Simulation summary

Formula, System, Functional, Remark, Result
"MoF₆* on H-precovered Mo(321), 10.8 H nm⁻²", 1.11 nm² cell, optB88-vdW//rev-vdW-DF2, the same calculation in rev-vdW-DF2 missed its lab check on clean surfaces; an adsorbed state may be short-lived; a ligand has nearly left the adsorbed molecule, adsorption energy E_ads (negative = bound) -2.52 eV
H2 adsorbed on Ru(10-15) precovered with 2.4 (Cp) per nm², 1.69 nm² cell, r²SCAN+rVV10//rev-vdW-DF2, the same calculation in rev-vdW-DF2 missed its lab check on clean surfaces; the search may have missed a lower arrangement of the layer, adsorption energy E_ads (negative = bound) -0.70 eV
"SOCl2 adsorbed on Si(100)-(2×1), with one H on each dimer atom", "coverage 0.85 per nm², intact", RPBE-D3//r²SCAN+rVV10, "not checked against measurements; at best metastable, as a reacted form is lower in r2SCAN+rVV10", adsorption energy (negative if bound) -0.30 eV
Al(CH3CH(CH2)CH3)F2 adsorbed on Al-terminated RuAl(100), -, r²SCAN+rVV10//rev-vdW-DF2, the same calculation in rev-vdW-DF2 missed its lab check, "adsorption energy E_ads (negative = bound) -2.87 eV; formation energy relative to Al(s), CH₄(g), HF(g) and H₂(g) -2.71 eV"
CoCp(CO)2 adsorbed on amorphous HfO2 with 6.7 OH per nm², "coverage 0.84 per nm², intact", rev-vdW-DF2//r²SCAN+rVV10, "not checked against measurements; one small patch, and a learned potential made the glass", adsorption energy (negative if bound) -0.80 eV
H₂O adsorbate on the clean (110) surface of tungsten, "coverage 0.88 per nm², intact", RPA@PBEsol//r²SCAN+rVV10, not checked against measurements, adsorption energy (negative if bound) -0.62 eV
HNMe2 adsorbed on amorphous SiO2 with 4.1 OH per nm², "coverage 0.69 per nm², intact", ωB97M-V//r²SCAN+rVV10, "the same calculation in r2SCAN+rVV10 missed its lab check; one small patch, and a learned potential made the glass; the surface is metastable, as it has a lower form; at best metastable, as a reacted form is lower in r2SCAN+rVV10", adsorption energy (negative if bound) -0.88 eV
TiBr₄ on unpassivated TiN(100), "coverage 0.86 per nm², intact", vdW-DF2, the same calculation in r2SCAN+rVV10 missed its lab check, adsorption energy (negative if bound) -3.08 eV
N₂O on fluorinated monoclinic ZrO₂(-111) with 18.0 F/nm², "coverage 0.75 per nm², intact", HSE06-D3//r²SCAN+rVV10, "not checked against measurements; the surface is metastable, as it has a lower form", adsorption energy (negative if bound) -0.33 eV
"AlMe2Cl adsorbed on bare Ge(100), with buckled dimers (p(2×2))", "coverage 0.78 per nm², intact", rev-vdW-DF2//r²SCAN+rVV10, "the same calculation in r2SCAN+rVV10 missed its lab check; counts from the monomer, though the vapour can be largely dimers; at best metastable, as a reacted form is lower in r2SCAN+rVV10", adsorption energy (negative if bound) -1.28 eV
MoOI₄ on (110)-oriented tetragonal MoSi₂ with a mixed Mo/Si terminating layer, -, RPBE//rev-vdW-DF2, the same calculation in rev-vdW-DF2 missed its lab check, "adsorption energy E_ads (negative = bound) -4.09 eV; formation energy relative to Mo(s), HI(g), H₂O(g) and H₂(g) -4.99 eV"
adsorbed CH₂ on a fluorinated α-Al₂O₃ (0001) surface carrying 15.3 bridging F atoms per nm², "coverage 0.73 per nm², intact", RPBE-D3//r²SCAN+rVV10, "not checked against measurements; at best metastable, as a reacted form is lower in r2SCAN+rVV10; a bond of the surface opens", adsorption energy (negative if bound) -0.16 eV